Calculated properties

GGA-PBEsol gives InB3Al2N6 (Cm, #8) a mean atomic volume of 9 Å^3/atom.
rev-vdW-DF2 predicts that TiSi2C2Sn (P3m1, #156) has a magnetization M of 0.0 μB per atom.
HSE06 gives a freestanding sheet of As2SeS2 (+2% equibiaxial in-plane strain) a calculated VBM–CBM gap of 3.0 eV.
r²SCAN predicts that CuCrTiS4 (Ima2, #46) has a largest single-site spin moment (m_max) of 2.911 μB.